DFT results

Formula; Space group; Method; Mean distance between the bismuth site and the 4 closest atoms [Å]
Cd2Sn2BiAs3; C2, #5; DFT (PBEsol); 2.868
GaAl3PBi3; Cm, #8; r2SCAN meta-GGA; 2.729